TaWMo2As4 in Amm2, on the lattice of TaWMo2P4 | r2SCAN | mean distance to the nearest neighbour: 2.468 Å | mean distance from the As site to its 6 nearest neighbours: 2.474 Å
GaIn2AsPSb in Cm, under +3.38% shear between [100] and [010] | r2SCAN | mean distance to the nearest neighbour: 2.504 Å | shortest distance from As to its first shell of neighbours: 2.510 Å | longest distance from As to its first shell of neighbours: 2.651 Å